crystal; space group; system; functional; remark; ionization potential (IP) [eV]
BeAg2SnS4 (100); I-4, No. 82; slab thickness = 5.6 Å; HSE; -; 6.14
Bi2InO4F (010); C2/m, No. 12; slab thickness = 8.5 Å; HSE; -; 6.31
Li2RaSnSe4 (100); I-42m, No. 121; slab thickness = 3.6 Å; r²SCAN; -; 5.88
CrPS3Te; C2/m, No. 12; isolated sheet, 2L; rVV10; -; 5.77
GaAl3PSb3 (11-20); R3m, No. 160; slab thickness = 10.6 Å; DFT-LDA; -; 5.07
MgZn3SeTe3 (010); Cm, No. 8; slab thickness = 6.4 Å; HISS; -; 6.33
CdAlSbS (11-20); R3m, No. 160; slab thickness = 8.5 Å; N12; -; 5.00
Ba3Mg2As4; C2/m; (010) surface, 6.8 Å film; HSEsol; -; 3.12
Rb5Cl4I; C2/m; (100) surface, 13.7 Å film; HSE; -; 5.14
NaCuZrTe3 (100); Pnma, No. 62; slab thickness = 22.1 Å; SCAN+rVV10; -; 3.64
Ba2YO3F (100); P4/nmm, No. 129; slab thickness = 8.7 Å; TM; -; 3.71
VSn2S5Se; Cm, No. 8; isolated sheet, 2L; HSE06+D3(BJ); doubtful; 6.72
Si3C (11-20); P-6m2, No. 187; slab thickness = 8.5 Å; GGA-PBEsol; -; 4.73
Rb2ZrCl4Br2 (010); C2/m, No. 12; slab thickness = 7.2 Å; GGA-PBEsol; -; 6.98
CoTeBr; C2/m, No. 12; isolated sheet, 2L; DFT-LDA; -; 5.13
AcSCl (110); F-43m, No. 216; slab thickness = 17.2 Å; r²SCAN+rVV10; -; 5.17